Crystal  Case  Functional  Result
gaseous SnMeEt⁻  doublet, anion of: ethyl(methyl)tin  ωB97X-D3(BJ)  Sn-C distance (center to ligand) 2.243 Å; C-Sn-C angle 92 degrees
gaseous SnMe(NH2)  name: amido(methyl)tin  ωB97X-D3(BJ)  Sn-C distance 2.180 Å; Sn-N distance 2.010 Å; C-Sn-N angle 93 degrees
gaseous SnMe2Cl2  name: dichlorodimethyltin  ωB97X-D3(BJ)  Sn-C distance (center to ligand) 2.111 Å; Sn-Cl distance (center to ligand) 2.323 Å; C-Sn-C angle 122 degrees; C-Sn-Cl angle 107 degrees; Cl-Sn-Cl angle 106 degrees
gaseous SnMe3(OSiMe3)  -  PBE0-D3(BJ)  Sn-C distance (centre to ligand) 2.132 Å; Sn-O distance (centre to ligand) 1.976 Å; intrinsic atomic orbital charge on the central Sn 1.38 e; Bader charge on the central Sn 1.83 e
reaction Sn(CH₃)₄(g) + SiH₄(g) → Sn(SiH₃)(CH₃)₃(g) + CH₄(g)  -  ωB97X-D3(BJ)  Sn-C distance (reacting bond in the first reactant) 2.14 Å; Sn-C Mayer bond order (reacting bond in the first reactant) 1.02; Hirshfeld charge on the Sn in the first reactant 0.52 e; H-Si distance (reacting bond in the second reactant) 1.48 Å; H-Si Mayer bond order (reacting bond in the second reactant) 0.96
gaseous Sn(iBu)Cl3  -  PBE0-D3(BJ)  Sn-C distance (centre to ligand) 2.133 Å; Sn-Cl distance (centre to ligand) 2.316 Å; intrinsic atomic orbital charge on the central Sn 1.25 e; Bader charge on the central Sn 1.90 e
gaseous Sn(iPr)  name: isopropyltin  ωB97X-D3(BJ)  Sn-C distance (center to ligand) 2.189 Å
gaseous SnMe3(SiMe3)  -  PBE0-D3(BJ)  Sn-C distance (centre to ligand) 2.157 Å; Sn-Si distance (centre to ligand) 2.577 Å; intrinsic atomic orbital charge on the central Sn 0.87 e; Bader charge on the central Sn 1.21 e
gaseous SnMe2(NMe2)⁺  singlet, cation of: (dimethylamido)dimethyltin  ωB97X-D3(BJ)  Sn-C distance (center to ligand) 2.098 Å; Sn-N distance 1.937 Å; C-Sn-C angle 131 degrees; C-Sn-N angle 115 degrees
gaseous SnMe3(hmds)  hmds: bis(trimethylsilyl)amido  PBE0-D3(BJ)  Sn-C distance (centre to ligand) 2.146 Å; Sn-N distance (centre to ligand) 2.069 Å; intrinsic atomic orbital charge on the central Sn 1.26 e; Bader charge on the central Sn 1.75 e
gaseous SnMeCl3⁻  doublet, anion of: trichloro(methyl)tin  ωB97X-D3(BJ)  Sn-C distance 2.144 Å; Sn-Cl distance (center to ligand) 2.500 Å; C-Sn-Cl angle 95 degrees; smallest Cl-Sn-Cl angle 118 degrees; largest Cl-Sn-Cl angle 120 degrees
gaseous SnMe3(NCO)  -  PBE0-D3(BJ)  Sn-C distance (centre to ligand) 2.136 Å; Sn-N distance (centre to ligand) 2.049 Å; intrinsic atomic orbital charge on the central Sn 1.34 e; Bader charge on the central Sn 1.78 e
gaseous SnMe3Cl  -  PBE0-D3(BJ)  Sn-C distance (centre to ligand) 2.134 Å; Sn-Cl distance (centre to ligand) 2.362 Å; intrinsic atomic orbital charge on the central Sn 1.25 e; Bader charge on the central Sn 1.70 e
gaseous Sn(vinyl)Cl3  -  PBE0-D3(BJ)  Sn-C distance (centre to ligand) 2.103 Å; Sn-Cl distance (centre to ligand) 2.309 Å; intrinsic atomic orbital charge on the central Sn 1.28 e; Bader charge on the central Sn 1.94 e
gaseous SnMe3(SMe)  name: (methanethiolato)trimethyltin  ωB97X-D3(BJ)  Sn-C distance (center to ligand) 2.131 Å; Sn-S distance 2.391 Å; smallest C-Sn-C angle 110 degrees; largest C-Sn-C angle 112 degrees; smallest C-Sn-S angle 106 degrees; largest C-Sn-S angle 108 degrees
gaseous SnMe3(OH)  -  PBE0-D3(BJ)  Sn-C distance (centre to ligand) 2.142 Å; Sn-O distance (centre to ligand) 1.987 Å; intrinsic atomic orbital charge on the central Sn 1.39 e; Bader charge on the central Sn 1.81 e
gaseous SnEtCl2  name: dichloro(ethyl)tin  ωB97X-D3(BJ)  Sn-C distance (center to ligand) 2.177 Å; Sn-Cl distance (center to ligand) 2.341 Å; C-Sn-Cl angle 105 degrees; Cl-Sn-Cl angle 104 degrees
gaseous SnMeF  name: fluoro(methyl)tin  ωB97X-D3(BJ)  Sn-C distance 2.163 Å; Sn-F distance 1.954 Å; C-Sn-F angle 93 degrees
gaseous SnMe2(OH)⁺  singlet, cation of: hydroxodimethyltin  ωB97X-D3(BJ)  Sn-C distance (center to ligand) 2.090 Å; Sn-O distance 1.909 Å; C-Sn-C angle 137 degrees; smallest C-Sn-O angle 108 degrees; largest C-Sn-O angle 115 degrees
gaseous SnMe2F2  -  PBE0-D3(BJ)  Sn-C distance (centre to ligand) 2.115 Å; Sn-F distance (centre to ligand) 1.925 Å; intrinsic atomic orbital charge on the central Sn 1.72 e; Bader charge on the central Sn 2.08 e
gaseous SnEt2Cl  name: chlorodiethyltin  ωB97X-D3(BJ)  Sn-C distance (center to ligand) 2.161 Å; Sn-Cl distance 2.362 Å; C-Sn-C angle 112 degrees; C-Sn-Cl angle 102 degrees
gaseous SnMe2(NMe2)  name: (dimethylamido)dimethyltin  ωB97X-D3(BJ)  Sn-C distance (center to ligand) 2.158 Å; Sn-N distance 2.040 Å; C-Sn-C angle 109 degrees; C-Sn-N angle 103 degrees
gaseous SnEt⁺  singlet, cation of: ethyltin  ωB97X-D3(BJ)  Sn-C distance (center to ligand) 2.112 Å
gaseous Sn(tBu)(NMe2)3⁻  doublet, anion of: (tert-butyl)tris(dimethylamido)tin  ωB97X-D3(BJ)  Sn-C distance (center to ligand) 2.222 Å; shortest Sn-N distance (center to ligand) 2.088 Å; longest Sn-N distance (center to ligand) 2.210 Å; smallest C-Sn-N angle 99 degrees; largest C-Sn-N angle 102 degrees; smallest N-Sn-N angle 90 degrees
gaseous SnMe3(OiPr)  name: isopropoxotrimethyltin  ωB97X-D3(BJ)  Sn-C distance (center to ligand) 2.129 Å; Sn-O distance 1.978 Å; smallest C-Sn-C angle 112 degrees; largest C-Sn-C angle 113 degrees; smallest C-Sn-O angle 103 degrees; largest C-Sn-O angle 108 degrees
gaseous Sn(CH2Ph)Cl3  -  PBE0-D3(BJ)  Sn-C distance (centre to ligand) 2.147 Å; Sn-Cl distance (centre to ligand) 2.318 Å; intrinsic atomic orbital charge on the central Sn 1.26 e; Bader charge on the central Sn 1.90 e
gaseous SnMe3(dmae)  dmae: 2-dimethylaminoethoxo  PBE0-D3(BJ)  Sn-C distance (centre to ligand) 2.142 Å; Sn-O distance (centre to ligand) 1.993 Å; Sn-N distance (centre to ligand) 3.118 Å; intrinsic atomic orbital charge on the central Sn 1.36 e; Bader charge on the central Sn 1.83 e
gaseous Sn(tBu)(NMe2)3  -  PBE0-D3(BJ)  Sn-C distance (centre to ligand) 2.178 Å; shortest Sn-N distance (centre to ligand) 2.024 Å; longest Sn-N distance (centre to ligand) 2.035 Å; intrinsic atomic orbital charge on the central Sn 1.35 e; Bader charge on the central Sn 1.98 e
gaseous SnMe(OH)3⁺  doublet, cation of: trihydroxo(methyl)tin  ωB97X-D3(BJ)  Sn-C distance 2.431 Å; Sn-O distance (center to ligand) 1.906 Å; C-Sn-O angle 99 degrees; O-Sn-O angle 118 degrees
gaseous SnEt3⁻  singlet, anion of: triethyltin  ωB97X-D3(BJ)  Sn-C distance (center to ligand) 2.235 Å; smallest C-Sn-C angle 94 degrees; largest C-Sn-C angle 95 degrees
gaseous Sn(iPr)4  -  PBE0-D3(BJ)  Sn-C distance (centre to ligand) 2.178 Å; intrinsic atomic orbital charge on the central Sn 1.03 e; Bader charge on the central Sn 1.51 e
gaseous Sn(iPr)(NMe2)3⁻  doublet, anion of: tris(dimethylamido)(isopropyl)tin  ωB97X-D3(BJ)  Sn-C distance (center to ligand) 2.206 Å; shortest Sn-N distance (center to ligand) 2.084 Å; longest Sn-N distance (center to ligand) 2.209 Å; C-Sn-N angle 99 degrees; smallest N-Sn-N angle 92 degrees; largest N-Sn-N angle 160 degrees